HSE06@PBE run on HfZrS4 (P2/m), sheet, 2 layers finished: computed VBM–CBM gap = 2.0 eV
optB88-vdW run on Lu2In3N5(0 1 0) surface (No. 71), slab thickness = 9.5 Å finished: E_vac − E_CBM = 3.9 eV